DFT results

With rVV10, we obtain for CaMnIrGe₂ (space group I4̄m2) a density of states N(E) averaged over approximately E_F ± 0.2 eV of 0.345 states/eV per atom, a spin polarisation in the vicinity of the Fermi level of -5.41 % and a largest atomic spin magnetic moment of 2.655 Bohr magnetons.
Calculations on the (001) surface of CeO (space group Fm-3m) (9.8 Å film) with r2SCAN yield a density of states N(E) averaged over approximately E_F ± 0.2 eV of 1.622 states/eV per atom.